Simulation summary

Within PBEsol, fluorite-type PtSn2 (ε_biax = +2.4% in the (110) plane, all other strains zero) is found to have a density of electronic states g(E) within roughly 0.2 eV on either side of the Fermi level of 0.376 states/eV per atom, an average Fermi velocity of 8.630 10⁵ m/s, a ΔE vs. the undeformed cell of 18.11 meV per atom and a ⟨σ_∥⟩ (tension positive) of 5.093 GPa.
Within TASK, Ag (Fm-3m) (-1% uniaxial strain along [110]) is found to have a density of electronic states g(E) within roughly 0.2 eV on either side of the Fermi level of 0.241 states/eV per atom, an average Fermi velocity of 15.75 10⁵ m/s, a polarization-averaged intraband plasma energy of 9.688 eV and a direction-averaged resistivity scaling figure of merit (ρ_0λ) of 8.487 10⁻¹⁶ Ω m². Measurements on unstrained Ag (Fm-3m) find a plasma energy of 8.88 eV (Drude fit to reflectance).
Ir3PtAl4 (P4/mmm) was studied in rVV10, where its density of electronic states g(E) within roughly 0.2 eV on either side of the Fermi level equals 0.197 states/eV per atom.
Ti3AlC (Pm-3m) was studied in PBEsol, where its density of electronic states g(E) within roughly 0.2 eV on either side of the Fermi level equals 0.577 states/eV per atom.
AuCu (P-6m2) was studied in PBEsol+SOC, where its density of electronic states g(E) within roughly 0.2 eV on either side of the Fermi level equals 0.317 states/eV per atom.
Within LDA, B27 titanium monosilicide (applied [100]–[010] shear of +2.25%) is found to have a density of electronic states g(E) within roughly 0.2 eV on either side of the Fermi level of 0.318 states/eV per atom, a ΔE vs. the undeformed cell of 3.728 meV per atom and a shear stress σ_s of 3.738 GPa.
Within LDA, HfNbCGa (P63mc) is found to have a density of electronic states g(E) within roughly 0.2 eV on either side of the Fermi level of 0.262 states/eV per atom.
ScZr2Zn6 (P6/mmm) was studied in LDA, where its density of electronic states g(E) within roughly 0.2 eV on either side of the Fermi level equals 0.729 states/eV per atom.
Within r2SCAN, HfTi2Fe intermetallic (Immm, orthorhombic) is found to have a density of electronic states g(E) within roughly 0.2 eV on either side of the Fermi level of 0.891 states/eV per atom and an average Fermi velocity of 2.471 10⁵ m/s.
ordered Ta0.75Nb0.25Al (Pm, monoclinic) was studied in r²SCAN+rVV10, where its density of electronic states g(E) within roughly 0.2 eV on either side of the Fermi level equals 0.466 states/eV per atom.
SrPt2Cu3 intermetallic (P6/mmm, hexagonal) was studied in LDA, where its density of electronic states g(E) within roughly 0.2 eV on either side of the Fermi level equals 0.396 states/eV per atom.
Ga3AlN3As (P3m1, trigonal) (applied [1-100]–[11-20] shear of +1.2%) was studied in mTASK, where its density of electronic states g(E) within roughly 0.2 eV on either side of the Fermi level equals 0.070 states/eV per atom.